DFT results

[r2SCAN] monoclinic MgLa2MoO6 (magnesium lanthanum molybdenum oxide) [C2/m]: electronic DOS in a window of about ±0.4 eV centered on the Fermi energy = 0.192 states/eV per atom, near-EF spin polarization = 99.79 %, largest local magnetic moment (spin contribution) = 1.171 μ_B
[r2SCAN] Hf6Fe5Ni [C2/m], Os substituting for Fe (site 2 of 3), 1 in 10: electronic DOS in a window of about ±0.4 eV centered on the Fermi energy = 0.564 states/eV per atom
[HSE06] triclinic In4Ga3As2Sb5 [P1]: electronic DOS in a window of about ±0.4 eV centered on the Fermi energy = 0.441 states/eV per atom
[r2SCAN] Sc3Rh2In3 [P-62m]: electronic DOS in a window of about ±0.4 eV centered on the Fermi energy = 0.585 states/eV per atom
[PBEsol] LaPdMnGe2 [I-4m2], neutral Mn vacancy, 25-atom cell: electronic DOS in a window of about ±0.4 eV centered on the Fermi energy = 0.579 states/eV per atom, near-EF spin polarization = 8.91 %, total spin moment ms of the cell = 14.04 μ_B, largest local magnetic moment (spin contribution) = 3.305 μ_B
[HSE12s] orthorhombic Ti-Ir compound TiIr5 [Cmmm]: electronic DOS in a window of about ±0.4 eV centered on the Fermi energy = 0.596 states/eV per atom
[TM] cubic perovskite BaNbO3, Zr-on-Nb substitution, x_Zr = 25%: electronic DOS in a window of about ±0.4 eV centered on the Fermi energy = 0.256 states/eV per atom
[PBEsol] tetragonal Ti-Cu-Ni compound Ti12Cu3Ni [I4/mmm]: electronic DOS in a window of about ±0.4 eV centered on the Fermi energy = 1.038 states/eV per atom, polycrystalline shear modulus in the Voigt-Reuss-Hill approximation = 54.18 GPa, aggregate Young's modulus Y (VRH) = 143.1 GPa, largest normal-mode wavenumber at the simulation cell's Brillouin-zone center = 293.4 cm^-1, mixing energy relative to Ti3Cu and Ti3Ni in the P4/mmm structure = 5.708 meV/atom, Voigt-Reuss-Hill Poisson ratio ν_VRH = 0.320